At the r2SCAN level, Mg$_{2}$Cr$_{5}$C$_{3}$ (Pm, no. 6) shows a crystal density of 4.67 g/cc, a formation energy with respect to competing phases of 81 meV per atom, a cohesive energy E$_{c}$ of 4.29 eV/atom and a Fermi-level density of states of 0.43 per eV per atom.
At the r2SCAN level, ZrNbMoN$_{5}$ (P2$_{1}$/c, no. 14) shows a volume per atom of 13.3 Å³/atom.
According to r2SCAN+rVV10, Cd$_{2}$Sn$_{7}$ (P$\bar{4}$3m, no. 215) has a crystal density of 5.99 g/cc, a formation energy with respect to competing phases of 117 meV per atom, a cohesive energy E$_{c}$ of 2.87 eV/atom and a Fermi-level density of states of 0.23 per eV per atom.
According to r2SCAN+U, NaSr$_{5}$Ni$_{5}$O$_{15}$ (C2, no. 5) has a modulus of rigidity of 54 GPa and a Young's modulus (Y) of 139 GPa.
At the r2SCAN level, corundum-type rhodium(III) oxide (nonmagnetic calculation) shows a volume per atom of 10.6 Å³/atom.
At the HSE06+D3 level, C6O3N6 (P21) shows a volume per atom of 13.5 Å³/atom.
At the r2SCAN+rVV10 level, CoAl$_{2}$Se$_{4}$ (P2$_{1}$/m, no. 11) shows a ΔH$_{f}$ of -0.79 eV/atom.
According to r2SCAN+rVV10, ZrV$_{2}$S$_{5}$ (C2/m, no. 12) has a crystal density of 3.84 g/cc, a formation energy with respect to competing phases of 50 meV per atom and a cohesive energy E$_{c}$ of 5.31 eV/atom.
According to r2SCAN, perovskite CaTcO$_{3}$ has a max. atomic moment of 1.53 Bohr magnetons, a magnetic polarization J of 0.00 T and an energy gain of the FM state over the most stable alternative spin configuration of -240 meV per magnetic atom.
At the r2SCAN level, the (103) facet of ZrNbSi (Pnma, no. 62) shows a work function of 4.00 eV.
At the r2SCAN level, aluminum titanate (C2/c, no. 15) shows a magnetization M of 0.00 Bohr magnetons per atom.
At the r2SCAN level, Sr$_{4}$ZrN$_{4}$ (P$\bar{1}$, no. 2) (nonmagnetic calculation) shows a volume per atom of 19.8 Å³/atom.
According to r2SCAN, Cs2SrSnI6 (P21/c) has a crystal density of 4.34 g/cc, a formation energy with respect to competing phases of 9 meV per atom and a cohesive energy E$_{c}$ of 2.88 eV/atom.
At the r2SCAN+rVV10 level, YAu3S3 (Pbcm) shows a magnetization M of 0.00 Bohr magnetons per atom.
At the r2SCAN+rVV10 level, AgBi2GaO5 (P-1) shows a volume per atom of 15.6 Å³/atom.
At the r2SCAN level, Pa$_{2}$GeS (P4/mmm, no. 123) shows an orientationally averaged coefficient of linear thermal expansion α$_{L}$ at 300 K from fully quasiharmonic r²SCAN calculations of 7.2 10⁻⁶/K and a fraction of the positive contribution to thermal expansion canceled by modes with negative Grüneisen parameters at 300 K (r2SCAN) of 4 %.
At the r2SCAN level, the (100) surface of MgIn (I41/a) shows a work function of 3.90 eV.
At the r2SCAN+D4 level, Li$_{2}$CdGe (F$\bar{4}$3m, no. 216) shows a bulk modulus K of 50 GPa.
At the PBEsol level, Co2N (Cmmm) shows a bulk modulus K of 270 GPa.
According to r2SCAN+rVV10, Cu2Ge2Te3 (P32) has a ΔH$_{f}$ of -0.07 eV/atom.
According to r2SCAN, ThNbB4 (Cmmm) has a modulus of rigidity of 173 GPa and a Young's modulus (Y) of 407 GPa.
According to r2SCAN, MoMn2C (Pnma) has a magnetization M of 0.00 Bohr magnetons per atom.
At the r2SCAN level, YPd15Sn4 (P4/mmm) shows a volume per atom of 16.3 Å³/atom.
At the r2SCAN+rVV10 level, Cd$_{2}$AsSe$_{4}$F (P1, no. 1) shows a formation energy with respect to competing phases of 49 meV per atom and a cohesive energy E$_{c}$ of 2.92 eV/atom.
According to diffusion Monte Carlo on cohesion (with LDA's fixed nodes), LiBeSbO$_{4}$ (Pnma, no. 62) has a cohesive energy E$_{coh}$ from diffusion quantum Monte Carlo of 4.91 eV/atom.
According to r2SCAN, the (1-11) surface of MnFeB (C2/m) has a surface energy per unit area of 2.72 J m⁻².
At the r2SCAN level, BaYbInF$_{7}$ (P2/c, no. 13) shows a crystal density of 6.29 g/cc, a cohesive energy E$_{c}$ of 4.88 eV/atom and a Fermi-level density of states of 0.48 per eV per atom.
At the r2SCAN level, Cu2IrMoRe2S8 (I-42m) shows a volume per atom of 16.8 Å³/atom.
At the r2SCAN level, Be$_{2}$BCN (Pmmn, no. 59) shows a calculated band-gap energy of 1.70 eV.
At the r2SCAN+rVV10 level, Mg3Rh2Sb4 (P-3m1) shows a crystal density of 6.47 g/cc, a formation energy with respect to competing phases of 84 meV per atom, a cohesive energy E$_{c}$ of 3.60 eV/atom and a Fermi-level density of states of 0.23 per eV per atom.
At the PBEsol level, the (001) facet of LiMnC (P4/nmm, no. 129) shows a work function of 1.89 eV.
According to r2SCAN+U, Mn$_{2}$SiO$_{6}$ (Pbcn, no. 60) has a modulus of rigidity of 171 GPa and a Young's modulus (Y) of 420 GPa.